{"compound": "hydroxylated monoclinic HfO2(001), with 7.6 bridging OH per nm²", "system": "C atom (in C7H11HfN; bonded to H, 2 C and Hf; one of 5 alike) of the adsorbed product of the step O-H* + O-Hf(C5H5)(NMe2)2* → (O)2Hf(C5H5)(NMe2)* + HNMe2 (earlier: HfCp(NMe2)3 binds at O-H and loses NMe2 as HNMe2), coverage 0.95 per nm²", "method": "PBEsol ΔSCF on r²SCAN+rVV10 geometries", "remark": "its lab check passed, but had no case like this; the product may have lower forms", "C 1s BE (vs. E_vac of the adsorbate-free surface, one-point calibration to experiment) [eV]": 289.82}
{"compound": "ZnO(10-10) (wurtzite), fluorinated, 11.9 F per square nanometre", "system": "C atom (bonded to O and 2 C; one of 2 alike) of intact adsorbed acetylacetone (enol), 0.75 nm⁻² coverage", "method": "HSE06 ΔSCF on r²SCAN+rVV10 geometries", "remark": "its lab check passed, but had no case like this; the surface is metastable, as it has a lower form; at best metastable, as a reacted form is lower; a bond of the surface opens; less sure, as electrons probably drifted into a level that the hole pulls down", "C 1s BE (vs. E_vac of the adsorbate-free surface, one-point calibration to experiment) [eV]": 294.27}
{"compound": "p(2×2)-O/Pt(111) (0.25 ML, fcc hollow)", "system": "C atom (in C9H15Pt; bonded to H, 2 C and Pt; one of 3 alike) of the adsorbed product of the step Pt(MeCp)Me3 → C9H15Pt* + H* (Pt(MeCp)Me3 dissociates at a C-H bond of the ring's methyl), 0.94 nm⁻² coverage", "method": "r²SCAN ΔSCF on r²SCAN+rVV10 geometries", "remark": "its lab check passed, but had no case like this; the program warned about the relaxation's electronic state; the product may have lower forms", "binding energy of the C 1s photoemission line (zero at the Fermi level, calibrated using one measured line) [eV]": 284.27}
{"compound": "Si(100)-(2×1), with one F on each dimer atom", "system": "C atom (bonded to 2 H, C and Al; one of 3 alike) of intact adsorbed AlEt3, coverage 0.85 per nm²", "method": "PBEsol ΔSCF on r²SCAN+rVV10 geometries", "remark": "its lab check passed, but had no case like this; at best metastable, as a reacted form is lower", "C 1s BE (vs. E_vac of the adsorbate-free surface, one-point calibration to experiment) [eV]": 288.39}
{"compound": "hydroxylated (0001) surface of α-Al2O3 with a bridging OH density of 15.3 nm⁻²", "system": "C atom (bonded to 3 H and C; one of 5 alike) of intact adsorbed Nb(OEt)5, 0.73 nm⁻² coverage", "method": "HSE06 ΔSCF on r²SCAN+rVV10 geometries", "remark": "its lab check passed, but had no case like this", "C 1s BE (vs. E_vac of the adsorbate-free surface, one-point calibration to experiment) [eV]": 289.31}
{"compound": "hydroxylated (001) face of monoclinic-phase ZrO2 bearing 7.5 bridging OH groups per square nanometer", "system": "C atom (in C7H12HfNO; bonded to H, 2 C and Hf; one of 5 alike) of the adsorbed product of the step O-Hf(C5H5)(NMe2)2* + H2O → O-Hf(C5H5)(NMe2)(OH)* + HNMe2 (earlier: HfCp(NMe2)3 binds at O-H and loses NMe2 as HNMe2), 0.93 nm⁻² coverage", "method": "HSE06 ΔSCF on r²SCAN+rVV10 geometries", "remark": "its lab check passed, but had no case like this; the product may have lower forms", "C 1s BE (vs. E_vac of the adsorbate-free surface, one-point calibration to experiment) [eV]": 289.77}
{"compound": "(101) surface of α-cristobalite SiO2 with a single-silanol density of 4.9 nm⁻²", "system": "C atom (in a molecule with no bond to the surface; bonded to H, 2 C and Ir; C-C 1.43 to 1.52 Å, C-Ir 2.12 Å; one of 4 alike) of intact adsorbed (1,5-cyclooctadiene)(ethylcyclopentadienyl)iridium, 0.61 nm⁻² coverage", "method": "PBEsol ΔSCF on r²SCAN+rVV10 geometries", "remark": "its lab check passed, but had no case like this", "C 1s BE (vs. E_vac of the adsorbate-free surface, one-point calibration to experiment) [eV]": 289.60}
{"compound": "H/Ru(0001) (1 ML, fcc hollow)", "system": "C atom (in C8H23N2Si; bonded to 3 H and C; 3.9 Å above the adsorbate-free surface's top heavy atom; one of 2 alike) of reacted SiH2(NEt2)2 (turned into C8H23N2Si (with H from the slab, on Ru)), 0.63 nm⁻² coverage", "method": "PBEsol ΔSCF on r²SCAN+rVV10 geometries", "remark": "its lab check passed, but had no case like this; other products may be lower; the hole is probably overscreened in this small cell", "binding energy of the C 1s photoemission line (zero at the Fermi level, calibrated using one measured line) [eV]": 284.87}
{"compound": "adsorbate-free Cu (111) facet", "system": "C atom (bonded to N and 3 C; one of 2 alike) of intact adsorbed W(NtBu)2(NMe2)2, 0.67 nm⁻² coverage", "method": "RPBE ΔSCF on r²SCAN+rVV10 geometries", "remark": "its lab check passed, but had no case like this", "binding energy of the C 1s photoemission line (zero at the Fermi level, calibrated using one measured line) [eV]": 286.25}
{"compound": "bare MgO(100)", "system": "C atom (bonded to 3 H and C; one of 4 alike) of intact adsorbed Si(OEt)4, coverage 0.71 per nm²", "method": "r²SCAN ΔSCF on r²SCAN+rVV10 geometries", "remark": "its lab check passed, but had no case like this", "C 1s BE (vs. E_vac of the adsorbate-free surface, one-point calibration to experiment) [eV]": 289.66}
{"compound": "bare Co(0001)", "system": "C atom (bonded to 2 H, N and C) of intact adsorbed BuNH2, coverage 1.19 per nm²", "method": "RPBE ΔSCF on r²SCAN+rVV10 geometries", "remark": "its lab check passed, but had no case like this; the hole is probably overscreened in this small cell", "binding energy of the C 1s photoemission line (zero at the Fermi level, calibrated using one measured line) [eV]": 285.97}
{"compound": "Si0.5Ge0.5(100)-(2×1), with one Cl on each dimer atom", "system": "C atom (in C2H5; bonded to 2 H and C, and to Ge of the surface) of reacted GaEt3 (split into C4H10ClGa (with Cl from the slab, on Cl) and C2H5 (on Ge)), coverage 0.82 per nm²", "method": "HSE06 ΔSCF on r²SCAN+rVV10 geometries", "remark": "its lab check passed, but had no case like this; one random arrangement of the alloy; other products may be lower", "C 1s BE (vs. E_vac of the adsorbate-free surface, one-point calibration to experiment) [eV]": 289.52}
{"compound": "amorphous InGaZnO4 with a surface OH density of 6.9 nm⁻²", "system": "C atom (in C4H12HfN2; bonded to 3 H and N; one of 4 alike) of the adsorbed product of the step O-H* + O-Hf(NMe2)3* → (O)2Hf(NMe2)2* + HNMe2 (earlier: Hf(NMe2)4 binds at O-H and loses NMe2 as HNMe2), 0.86 nm⁻² coverage", "method": "r²SCAN ΔSCF on r²SCAN+rVV10 geometries", "remark": "its lab check passed, but had no case like this; one small patch, and a learned potential made the glass; the surface is metastable, as it has a lower form; the product may have lower forms", "C 1s BE (vs. E_vac of the adsorbate-free surface, one-point calibration to experiment) [eV]": 290.06}
{"compound": "pristine AlN(10-10)", "system": "C atom (bonded to 2 H and C, and to Al of the surface) of intact adsorbed AlEt3, 1.08 nm⁻² coverage", "method": "r²SCAN ΔSCF on r²SCAN+rVV10 geometries", "remark": "its lab check passed, but had no case like this; partly dissociated, with a bond stretched by over 18%; at best metastable, as a reacted form is lower", "C 1s BE (vs. E_vac of the adsorbate-free surface, one-point calibration to experiment) [eV]": 289.24}
{"compound": "β-Si3N4(10-10) with 4.5 NH2 and 4.5 NH per nm²", "system": "C atom (bonded to 3 H and Al; C-Al 1.98 Å) of intact adsorbed AlMe2Cl, coverage 0.76 per nm²", "method": "PBEsol ΔSCF on r²SCAN+rVV10 geometries", "remark": "its lab check passed, but had no case like this", "C 1s BE (vs. E_vac of the adsorbate-free surface, one-point calibration to experiment) [eV]": 287.84}
{"compound": "bare TiN(100)", "system": "C atom (in C2H5; bonded to 2 H and C, and to Ti of the surface) of the adsorbed product of the step GaEt3 → GaEt2* + Et*, coverage 0.86 per nm²", "method": "r²SCAN ΔSCF on r²SCAN+rVV10 geometries", "remark": "its lab check passed, but had no case like this; the product may have lower forms", "binding energy of the C 1s photoemission line (zero at the Fermi level, calibrated using one measured line) [eV]": 283.29}